First-principles data

a-InGaZnO4 at a low density of 5.24 g/cm³, Ga atom (bonded to 4 O; 3.85 Å from the defect) at an O vacancy holding one H (charge +1; as H on metal; the missing O was bonded to 1 In, 1 Ga and 1 Zn; nearest metals In at 2.1 Å, Zn at 2.4 Å, Ga at 3.3 Å, In at 3.5 Å and Zn at 3.7 Å) | LAK on r2SCAN geometries (remark: such values missed their lab check; a learned potential made the glass; includes a lasting rearrangement of the glass) | quadrupole coupling C_Q of ⁷¹Ga: -17.3 MHz